First-principles data

Ta₃Nb₂TiC₆ [#2], neutral carbon vacancy (next to 3 Nb and 3 Ta), cell size N_atoms = 24 by r2SCAN -> DOS within ~0.4 eV of EF 0.323 states/eV per atom